Computed values

Ir2NiPd (R-3m, No. 166) was studied in r2SCAN, where its saturation magnetization equals 0.13 T and its DOS spin polarization at EF equals 17 %.

InIrMg (Pmmm, No. 47) was studied in r2SCAN, where its density of states at the Fermi level equals 0.30 per eV per atom.

Within r2SCAN+rVV10, C23H30O9 (P1) is found to have an elastic modulus c45 of -1.4 GPa, an elastic modulus c46 of 0.0 GPa and an elastic modulus c56 of -0.2 GPa.

Within r2SCAN, Al3Li4Zn (P-4m2, No. 115) is found to have a density of states at the Fermi level of 0.17 per eV per atom.